Computed values

Q: What does rev-vdW-DF2 give for ReMo₂S₄Se₂ (No. 8)?
A: The calculated band-gap energy is 0.00 eV.

Q: What does HSE06 give for LiCoC4O4 (P-43m) (at 4 GPa)?
A: The calculated minimum direct energy gap is 5.537 eV.

Task: estimate the PBEsol result for LaAuAl intermetallic (No. 12).
Answer: bulk modulus K 55 GPa

Task: estimate the GAM result for HfSi₄C₄Sn (No. 8) (+3% biaxial strain in the (001) plane).
Answer: volume 13.4 Å³ per atom

Task: estimate the LDA result for CoPtPdNi₅ intermetallic (No. 123).
Answer: heat of formation 0.02 eV per atom

Task: estimate the SevenNet-0 (machine-learned potential) result for Co2Sn3 (P-4c2) (remark: doubtful: it relaxed to a cell whose proportions differ from the given one's by over 8%).
Answer: heat of formation 0.01 eV per atom

Task: estimate the r²SCAN result for Pt10NiPd (C2/m).
Answer: total magnetic moment per atom 0.17 μB/atom

Task: estimate the MACE-MPA-0 (machine-learned potential) result for NbTaSr₂N₂O₄ (No. 103).
Answer: Hill shear modulus 87.68 GPa, Young's modulus E in the Hill approximation 218.4 GPa, highest Gamma-point phonon wavenumber of the calculated cell 919.7 cm-1, ΔE vs. I4 order -2.813 meV atom⁻¹, Poisson's ratio from the Hill-averaged bulk and shear moduli 0.245 and speed of sound (longitudinal, polycrystalline) 6.274 km/s

Q: What does r2SCAN-L give for RuFeP2 (P21/m) (-0.5% biaxial strain in the (001) plane)?
A: The near-Fermi-level density of states (DOS, window half-width ≈ 0.2 eV) is 0.339 states/eV per atom, the near-E_F spin polarization is -24.40 % and the maximum spin magnetic moment on a single atom is 0.456 μ_B.

Q: What does M08-SO give for Rb2AuRhF6 (Fm-3m) (on the lattice of Rb2AgRhF6)?
A: The calculated minimum direct energy gap is 6.242 eV.

Q: What does PBEsol+DMFT give for IrPd₂NiSi₄ (iridium palladium nickel silicide) (No. 6)?
A: The maximum long-time d-shell magnetic moment in the paramagnetic phase is 0.025 μ_B, the instantaneous d-shell moment (maximum over sites) is 0.974 μ_B and the quasiparticle mass enhancement is 1.050.

Q: What does PBEsol give for Pt₄Co₄Al intermetallic (No. 139)?
A: The heat of formation is -0.26 eV per atom.

Task: estimate the PBEsol result for RhCu11 (C2/m).
Answer: bulk modulus K 177 GPa

Q: What does PET-OMat-S (machine-learned potential) give for Sr₃Cd₂SnGe (strontium cadmium tin germanide) (No. 44)?
A: The volume is 32.5 Å³ per atom.

Q: What does MACE-MPA-0 (machine-learned potential) give for AsNi₂GaO₆ (No. 146)?
A: The Hill shear modulus is 79.77 GPa, the Young's modulus E in the Hill approximation is 211.1 GPa, the elastic stiffness constant C11 is 346.4 GPa, the elastic stiffness constant C12 is 161.1 GPa, the elastic stiffness constant C13 is 123.3 GPa and the elastic stiffness constant C33 is 294.0 GPa.

Task: estimate the vdW-DF3-opt1 result for BaCu₂InS₄ (barium copper indium sulfide) (No. 121).
Answer: near-Fermi-level density of states (DOS, window half-width ≈ 0.2 eV) 0.385 states/eV per atom

Q: What does PBEsol give for PtAu4Zn4 (I4/mmm)?
A: The volume is 15.3 Å³ per atom.

Task: estimate the MS-PBEl result for Cd2Fe2Ge2N (C2/m).
Answer: near-Fermi-level density of states (DOS, window half-width ≈ 0.2 eV) 0.443 states/eV per atom

Q: What does r²SCAN give for Ni₃ZnO₇ (nickel zinc oxide) (No. 148) (+2% biaxial strain in the (0001) plane, other dimensions held)?
A: The CBM effective mass is 1.59 m0.

Task: estimate the r²SCAN result for LuZnPO (R-3m) (-2.4% uniaxial strain along [0001]).
Answer: volume 15.6 Å³ per atom

Experimentally, InSb (cubic, F-43m) has a density of 5.775 g/cm³ (300 K).
Q: What does r²SCAN give for InSb (Cmcm)?
A: The lattice constant a is 6.079 Å, the unit-cell edge length b is 6.165 Å, the c lattice constant is 18.42 Å, the ρ is 6.831 g/cc, the mean NN distance is 2.968 Å and the shortest bond length from In to its first coordination sphere is 3.019 Å.

Q: What does PBEsol give for UBiTe (uranium bismuth telluride) (No. 129) (+1% biaxial strain in the (001) plane)?
A: The lattice strain perpendicular to the (001) planes is -0.470 %.

Task: estimate the PBEsol result for Cu₃PO₄ (No. 215).
Answer: near-Fermi-level density of states (DOS, window half-width ≈ 0.2 eV) 0.255 states/eV per atom

Q: What does TASK give for Pb2MgGeS4 (Pmm2) (remark: doubtful)?
A: The directionally averaged hole effective mass (harmonic mean) is 0.140 m0.

Q: What does MACE-MPA-0+D3(BJ) (machine-learned potential) give for C₃H₅AuClN (No. 11) (at 1 GPa)?
A: The minimum optical phonon frequency ω_min at the Γ point (imaginary modes negative) is 34.64 cm-1.

Q: What does SCAN give for LaAu₂CdGa₂ intermetallic (No. 164) (+3% uniaxial strain along [0001])?
A: The near-Fermi-level density of states (DOS, window half-width ≈ 0.2 eV) is 0.463 states/eV per atom.

Q: What does r²SCAN give for Cd₈SeS₃Te₄ (No. 5)?
A: The calculated minimum direct energy gap is 1.122 eV.

Task: estimate the r²SCAN result for MgAlInHfO6 (R3).
Answer: Hill shear modulus 88.93 GPa, Young's modulus E in the Hill approximation 230.8 GPa, elastic stiffness constant C11 347.4 GPa, elastic stiffness constant C12 154.1 GPa and elastic stiffness constant C13 111.8 GPa

Task: estimate the PBEsol result for PtAu₂Ag₄ intermetallic (No. 65) (on the lattice of PtAu2Cu4).
Answer: mean NN distance 2.592 Å and average distance from the Ag site to its first coordination shell 2.663 Å

Q: What does PET-MAD-S 1.6+D3(BJ) (machine-learned potential) give for NaH₂I (No. 11) (remark: doubtful)?
A: The bulk modulus K is 10 GPa.

Task: estimate the GLLB-SC result for Mo₂SSe₂Te (No. 156) (+3% biaxial strain in the (0001) plane, other dimensions held).
Answer: calculated minimum direct energy gap 0.395 eV

Q: What does TASK give for CsLiFeS2 (Cmme) (spins parallel)?
A: The total magnetic moment per atom is 0.80 μB/atom.